DFT results

With r2SCAN+rVV10, we obtain for C28H24N2O4S2 [P-1] an electron effective mass for density of states calculations of 6.5 m0, a CB effective density of states at 300 K of 4.1e+20 per cm³, an energy difference between the first and second conduction bands of 0.53 eV, a hole effective mass mh* of 3.2 m0, a mdh* of 8.1 m0 and an effective density of states in the valence band at 300 K of 5.7e+20 per cm³.
With r2SCAN, we obtain for Ca6Pt2In [Immm] a distance between the nearest calcium and platinum atoms of 2.90 angstrom, a distance between the nearest platinum and indium atoms of 2.97 angstrom and a distance between the nearest calcium and indium atoms of 3.32 angstrom.
With HSE06, we obtain for MgNiMoO(PO4)2 [Pnma] a maximum absolute local magnetic moment on Ni (atomic-sphere integration) of 1.72 μB and a maximum absolute local magnetic moment on Mo (atomic-sphere integration) of 0.99 μB.
With r2SCAN, we obtain for Sr4Pt2Ga3 [C2/m] a N_4d(EF) of Sr in states/(eV·Sr atom) of 0.36, a N_5d(EF) of Pt in states/(eV·Pt atom) of 0.16, a N_4s(EF) of Ga in states/(eV·Ga atom) of 0.030 and a N_4p(EF) of Ga in states/(eV·Ga atom) of 0.41.
With r2SCAN+rVV10, we obtain for RbNaInCl3 [P2_1/m] an electron effective mass for density of states calculations of 1.4 m0, a CB effective density of states at 300 K of 4.1e+19 per cm³, an energy difference between the first and second conduction bands of 0.31 eV, a hole effective mass mh* of 15 m0, a mdh* of 15 m0 and an effective density of states in the valence band at 300 K of 1.5e+21 per cm³.
Calculations on K2Pb(OH)6 [R-3] with r2SCAN yield an energy separation ΔE to the next valence band of 0.00 eV.
With r2SCAN, we obtain for Ti2PtAgAl2 [P-6m2] a local magnetic moment on Ti of 0.66 μB, a local magnetic moment on Pt of 0.05 μB and a local magnetic moment on Ag of 0.03 μB.
Calculations on RbCrCl3 [P-1] with r2SCAN+U+rVV10 yield a single-crystal elastic constant C44 of 12.0 GPa, a single-crystal elastic constant C55 of 5.7 GPa, a single-crystal elastic constant C66 of 3.3 GPa, a single-crystal elastic constant C14 of -0.3 GPa, a single-crystal elastic constant C15 of 5.4 GPa and a single-crystal elastic constant C16 of -4.7 GPa.
With r2SCAN, we obtain for BaCu2In5 [Immm] a N_5d(EF) of Ba in states/(eV·Ba atom) of 0.39, a N_3d(EF) of Cu in states/(eV·Cu atom) of 0.090, a N_5s(EF) of In in states/(eV·In atom) of 0.085 and a N_5p(EF) of In in states/(eV·In atom) of 0.28.
Calculations on PdCuAl3 [P3m1] with r2SCAN yield an interband ε2 averaged over 800–2500 nm of 14.
Calculations on Rb2SnI2Br4 [I4/m] with HSE06 yield a calculated Eg of 1.89 eV.
Calculations on C13H13N3OS [P2_1] with r2SCAN+rVV10 yield an energy above the hull (EAH) of 206 meV atom⁻¹, a cohesive energy of 4.95 eV/atom and a ρ_calc of 1.50 g/cm^3.
With HSE06, we obtain for Tl2CeU2S6 [C2/m] a calculated Eg (direct) of 0.78 eV.
Calculations on Y4RhGa12 [Im-3m] with r2SCAN yield a position of the reflectivity dip of 540 nm and a R_min at the reflectivity dip of 56 %.
With r2SCAN, we obtain for LaNi5P3 [Cmcm] an interband ε2 averaged over 800–2500 nm of 34.
With r2SCAN, we obtain for PaCo5P2 [Immm] a local magnetic moment on Pa of -0.19 μB.
With r2SCAN+rVV10, we obtain for AuPClF3 [Pnma] an electron effective mass for density of states calculations of 1.6 m0, a CB effective density of states at 300 K of 4.9e+19 per cm³, an energy difference between the first and second conduction bands of 0.00 eV, a hole effective mass mh* of 1.2 m0, a mdh* of 2.7 m0 and an effective density of states in the valence band at 300 K of 1.1e+20 per cm³.
Calculations on NbPd3Se4 [P-43m] with r2SCAN+rVV10 yield a position of the reflectivity dip of 650 nm and a R_min at the reflectivity dip of 17 %.
Calculations on YH2Cl [R-3m] with r2SCAN+rVV10 yield a Vzz at the Y nucleus of 3.91 ×10²¹ V/m², an EFG asymmetry (Y) of 0.00, a Vzz at the Cl nucleus of 0.122 ×10²¹ V/m², an EFG asymmetry (Cl) of 0.00, a modulus of the chlorine nuclear quadrupole coupling e²Qq/h of 0.240 MHz and a highest NQR transition frequency for Cl of 0.120 MHz.
Calculations on Fe2Pd5Pt5 [C2/m] with r2SCAN yield a bulk elastic modulus of 217 GPa.
With r2SCAN+rVV10, we obtain for C14H20MnN2O10 [P-1] an electron effective mass for density of states calculations of 2.9 m0, a CB effective density of states at 300 K of 1.3e+20 per cm³, a separation between the lowest conduction band and the next one of the same spin of 0.02 eV, an energy offset to the CBM of the other spin channel of 0.05 eV, a hole effective mass mh* of 16 m0 and a mdh* of 7.9 m0.
Calculations on Cs2NaMo3F12 [R-3m] with r2SCAN+U yield an electron effective mass for density of states calculations of 1.1 m0, a CB effective density of states at 300 K of 2.7e+19 per cm³, a separation between the lowest conduction band and the next one of the same spin of 0.05 eV, an energy offset to the CBM of the other spin channel of 0.00 eV, a hole effective mass mh* of 7.0 m0 and a mdh* of 9.2 m0.
Calculations on C10H5F5Fe [P2_1/m] with r2SCAN+rVV10 yield a Vzz at the Fe nucleus of 15.9 ×10²¹ V/m² and an EFG asymmetry (Fe) of 0.01.
With r2SCAN, we obtain for Sc5Te [P4/mmm] a density of states at the Fermi level of 0.92 per eV per atom.